First-principles data

formula	space group	case	functional	remark	result
YRh2PtB	No. 10	La_Y, 1 out of 6	r2SCAN+SOC	-	DOS within ~0.4 eV of EF 0.144 states/eV per atom
Pd7Au3Zn2	Fmmm	Ag substituting for Zn, 1 in 6	vdW-DF3-opt1	-	DOS within ~0.4 eV of EF 0.759 states/eV per atom
Y5Ir2Ga	No. 69	-	LDA	-	DOS within ~0.4 eV of EF 0.960 states/eV per atom
V4In2CN	P-3m1	-	HSE06	-	DOS within ~0.4 eV of EF 0.522 states/eV per atom
NbAgGa2	No. 123	Al_Ga, 1 out of 16	PBEsol	-	DOS within ~0.4 eV of EF 0.328 states/eV per atom
Ta3Nb4C2N5	No. 156	Si_C (site 1 of 2), doped with 16.7% silicon	PBEsol	-	DOS within ~0.4 eV of EF 0.407 states/eV per atom
Pt5Pd7	No. 8	-	HSE06	-	DOS within ~0.4 eV of EF 1.176 states/eV per atom
Sc4ZrZn	No. 123	-	BEEF-vdW	-	DOS within ~0.4 eV of EF 1.383 states/eV per atom
Cd2Hf2Pt3	No. 8	-	HSE06	-	DOS within ~0.4 eV of EF 0.333 states/eV per atom
Mg2AuIn	No. 123	Pb_In, 1 out of 8	PBEsol	-	DOS within ~0.4 eV of EF 0.353 states/eV per atom
Ni3In	P63/mmc	Mg substituting for Ni, 1 in 18	r²SCAN	doubtful: the average over energy may be far from the value at the Fermi level itself, and can even change the other way	DOS within ~0.4 eV of EF 0.878 states/eV per atom
Nb5Au2	I4/mmm	neutral Au-on-Nb antisite (next to 14 Nb), 35-atom cell	r2SCAN+SOC	-	DOS within ~0.4 eV of EF 0.804 states/eV per atom
Co3Ni3GeSi5	No. 25	-	SCAN+rVV10	-	DOS within ~0.4 eV of EF 0.280 states/eV per atom; degree of spin polarisation around EF -30.85 %; highest spin magnetic moment among all atomic sites 0.706 μ_B
Os2B3	No. 194	Mo_Os, 1 out of 16	HSE06	-	DOS within ~0.4 eV of EF 0.135 states/eV per atom
Au14CuGe	No. 38	Ge_Au^{0} (site 4 of 7), supercell of 32 atoms	OFR2	-	DOS within ~0.4 eV of EF 0.328 states/eV per atom
Y2Ir3GaSi4	No. 115	Ga_Ir^{0} (5-fold site), supercell of 30 atoms	HSE06	doubtful: the average over energy may be far from the value at the Fermi level itself, and can even change the other way	DOS within ~0.4 eV of EF 0.318 states/eV per atom
TiAu4	No. 87	-	LDA	doubtful: the average over energy may be far from the value at the Fermi level itself, and can even change the other way	DOS within ~0.4 eV of EF 0.757 states/eV per atom
TiSnSSe3	-	Sn_Se^{0} (site 4 of 6) in a sheet, supercell of 36 atoms	PBEsol	-	DOS within ~0.4 eV of EF 0.331 states/eV per atom
MgScZr2	No. 25	Vac_Zr^{0} (next to 2 Mg, 4 Sc and 6 Zr), supercell of 32 atoms	r²SCAN	-	DOS within ~0.4 eV of EF 1.126 states/eV per atom
ZrPd12Bi3	P4/mmm	-	r2SCAN+D3(BJ)-ATM	-	DOS within ~0.4 eV of EF 0.499 states/eV per atom
BaLaPd2As2	No. 164	O_i^{0}, supercell of 24 atoms	BLYP	-	DOS within ~0.4 eV of EF 0.322 states/eV per atom
Ta2Pt2Se5Te3	P3m1	-	SOGGA	-	DOS within ~0.4 eV of EF 0.422 states/eV per atom
Nb	Im-3m	Ce substituting for Nb, 1 in 32	PBEsol	-	DOS within ~0.4 eV of EF 1.372 states/eV per atom
Nb4AsP3	Cm	Si substituting for As (site 2 of 2), 1 in 4	vdW-DF3-opt1	-	DOS within ~0.4 eV of EF 0.396 states/eV per atom
LaPdCuZn	No. 160	Vac_Cu^{0}, supercell of 32 atoms	PBEsol	-	DOS within ~0.4 eV of EF 0.612 states/eV per atom
Ti2GaN	P63/mmc	-	v2-sregTM	-	DOS within ~0.4 eV of EF 0.430 states/eV per atom
Ag5Au3CuSn2	Cm	-	SG4	-	DOS within ~0.4 eV of EF 0.330 states/eV per atom
Mo2Ir3B5	No. 44	Vac_B^{0} (site 3 of 3), supercell of 50 atoms	HSE06	-	DOS within ~0.4 eV of EF 0.257 states/eV per atom
WNbVCrC3	No. 6	-	HSE06	-	DOS within ~0.4 eV of EF 0.396 states/eV per atom
black elemental phosphorus	No. 64	Br_P, 1 out of 24	rev-vdW-DF2	-	DOS within ~0.4 eV of EF 0.275 states/eV per atom
Pd3CuZn2	No. 123	Zn_Pd^{0} (next to 4 Cu, 6 Pd and 4 Zn), supercell of 24 atoms	optB88-vdW	-	DOS within ~0.4 eV of EF 0.333 states/eV per atom
Hf3Ta2S2Se8	Cm	-	rVV10	doubtful: it relaxed to a cell whose proportions differ from the given one's by over 8%	DOS within ~0.4 eV of EF 0.319 states/eV per atom